Calculated properties

* RbKCd2As2 in P-3m1, neutral Rb vacancy, 24-atom cell, from the pure elements: DFT (r2SCAN) defect formation enthalpy ΔHf 2.26 eV
* KMnCl3 in P4/mbm, (100) surface, 10.3 Å film: DFT-PBEsol (remark: not the ground state) largest on-site spin moment 4.443 Bohr magnetons